When the initial uptake of tetraisopropoxohafnium after the inhibitor bis(dimethylamino)dimethylsilane (100 Pa; a full layer wherever it stays) on bare W(110) versus amorphous Si3N4 with 4.3 NH2 and 4.3 NH per nm² (under 10 Pa of precursor) is calculated with transition-state theory on r²SCAN+rVV10 (no better than guessing on published processes) (remark: this method missed its lab check on sticking probabilities; first steps on ideal surfaces, not a film's selectivity; one patch of a glass that a learned potential made; the slab has a lower form; this approach missed its lab check on selectivity; uptake on W(110) may be too high), the log10 of the uptake rate on W(110) over that on Si3N4 (150 °C) is -14.1, the log10 of the uptake rate on W(110) over that on Si3N4 (250 °C) is -13.3 and the log10 of the uptake rate on W(110) over that on Si3N4 (350 °C) is -12.3.